First-principles data

formula & symmetry & system & method & remark & result & measured \\
\hline
Ni5Pt3Si8 & Cm & neutral Si on the Ni site (Si_{Ni}) (site 2 of 4), periodic cell with 32 atoms & LDA & - & DOS near E_F (about ±0.4 eV) 0.304 states/eV per atom & - \\
Sn2Ni2Pd4Ge & Pm & - & r2SCAN & - & DOS near E_F (about ±0.4 eV) 0.345 states/eV per atom & - \\
WRuO5 & Amm2 & N-on-O substitution (N_{O}) (next to 2 W), 10% N-doped & PBE & - & DOS near E_F (about ±0.4 eV) 0.286 states/eV per atom & - \\
Si2GeSn & P3m1 & Mg substituting for Sn, 25% Mg & LDA & - & DOS near E_F (about ±0.4 eV) 0.188 states/eV per atom & - \\
CoNiSi4 & R-3m & neutral Ni vacancy, 24-atom cell & PW91 & - & DOS near E_F (about ±0.4 eV) 0.261 states/eV per atom & - \\
simple cubic Ge & Pm-3m & - & GFN1-xTB (tight binding) & - & DOS near E_F (about ±0.4 eV) 0.487 states/eV per atom & - \\
In & I-43m & - & LDA & doubtful & DOS near E_F (about ±0.4 eV) 0.455 states/eV per atom & - \\
Mn3AlC & Pm-3m & - & revTPSS & - & DOS near E_F (about ±0.4 eV) 0.876 states/eV per atom; spin polarisation in the vicinity of the Fermi level -20.27 %; maximum local spin moment 2.741 μB & ordered moment = 1.25 μB (perovskite type, for Mn) \\